First-principles data

HBr adsorbed on the clean NiSi(010) surface, indexed in the Pnma setting with b shortest, coverage 0.89 per nm², reacted: split into Br (on Si) and H (on Si), 1 Br-H bond opened / vdW-DF2 (remark: not checked against measurements; the thin slab distorts; the surface is metastable, as it has a lower form; other products may be lower) / reaction energy for chemisorption from the gas, with reaction at the surface (negative = exothermic) -1.81 eV
BF<sub>3</sub> on clean Si<sub>0.5</sub>Ge<sub>0.5</sub>(100)-p(2×2) with buckled dimers, coverage 0.82 per nm², reacted: split into BF2 (on Ge) and F (on Si), 1 B-F bond opened / r2SCAN+rVV10 (remark: this method missed its lab check; one random arrangement of the alloy; other products may be lower) / reaction energy for chemisorption from the gas, with reaction at the surface (negative = exothermic) -1.26 eV
2,2,6,6-tetramethyl-3,5-heptanedione (enol) adsorbed on Mo(110), with half a layer of O in threefold hollows (2×1), coverage 0.55 per nm², reacted: split into C11H19O2 (on Mo) and H (on O), 1 O-H bond opened / rev-vdW-DF2 (remark: not checked against measurements; other products may be lower) / reaction energy for chemisorption from the gas, with reaction at the surface (negative = exothermic) -1.67 eV
HF on the clean rutile GeO<sub>2</sub>(110) surface, coverage 0.93 per nm², reacted: split into F (on Ge) and H (on O), 1 F-H bond opened / ωB97M-V//r2SCAN+rVV10 (remark: not checked against measurements; depends on the slab's thickness) / reaction energy for chemisorption from the gas, with reaction at the surface (negative = exothermic) -1.92 eV